DFT results

As in place of one Si atom 5.4 Å below the Si-terminated C49-TiSi2(021) surface (axes a < c < b) was studied in BEEF-vdW on rescaled rev-vdW-DF2 geometries (remark: the same calculation in rev-vdW-DF2 missed its lab check on pure metals; the real surface would probably be partly covered by its own adatoms), where its substitutional incorporation energy (As source: gaseous AsH3 minus 3/2 H2, Si sink: crystalline Si) equals -0.33 eV.

[Cd(H2O)7]²⁺(aq) (capped trigonal prismatic, singlet) was studied in B3LYP-D4/C-PCM with no outer waters, where its d_min(Cd–OH2) equals 2.363 Å and its longest Cd–OH2 bond length equals 2.434 Å.

the gas-phase conversion of AlH(CH3)2 to AlH(CH3)Cl via protonolysis by HCl with release of CH4 was studied in ωB97M-V//ωB97X-D3(BJ) (remark: this method missed its lab check on activation energies), where its ΔH‡(298 K) relative to separated reactants on the singlet surface equals -0.7 kJ/mol.

Within PBE0-D3(BJ)//ωB97X-D3(BJ), non-resonant production of the Pd⁺/I⁻ ion pair by electron impact on gaseous PdI (remark: not checked against measurements) is found to have a 0 K thermochemical threshold energy of 7.51 eV.

The F_O–V_O center in monoclinic hafnium dioxide [P2_1/c] (in its lowest form at each charge) was studied in DD-r2SCAN (remark: the pair may not be bound; not checked against measurements), where its lowest principal value of the defect elastic dipole, q = +3, Fermi energy at the valence-band maximum (expansion positive) equals -6.4 eV, its intermediate principal value of the elastic dipole tensor (positive = expansive) for charge state +3, Fermi level at the VBM equals 4.6 eV and its P_1 in the +3 charge state for E_F = E_v (elastic dipole principal values ordered P_1 ≥ P_2 ≥ P_3, positive for dilatation of the crystal) equals 7.7 eV.

Within B2GP-PLYP-D3(BJ)//ωB97X-D3(BJ), the gas-phase ion-pair formation e⁻ + FeF → Fe⁺ + F⁻ + e⁻ (remark: not checked against measurements; a ground state's spin is unsure) is found to have a 0 K thermochemical threshold energy of 9.04 eV.

Within HSE06 + Boltzmann transport with a constant mean free path, hexagonal ZrPtAl [P-62m] (r2SCAN structure) (remark: the same calculation in r2SCAN missed its lab check; so anisotropic that a polycrystal's value can lie far from the mean) is found to have an apparent carrier concentration from the magnitude of the mean Hall coefficient at 295 K of 1.02 ×10²² cm⁻³ and a Hall mobility per nm of mean free path at 295 K of 3.49 cm²/(V s).

Within detailed balance with unit sticking on optB88-vdW//rev-vdW-DF2, Ni(acac)2 adsorbed on Si-terminated NiSi2(111) (acac: acetylacetonate) (remark: the same calculation in rev-vdW-DF2 missed its lab check on binding energies) is found to have a log10 of the desorption rate constant in s⁻¹ at 200 °C of -2.2, a log10 of the desorption rate constant in s⁻¹ at 300 °C of 1.4 and a log10 of the desorption rate constant in s⁻¹ at 400 °C of 3.9.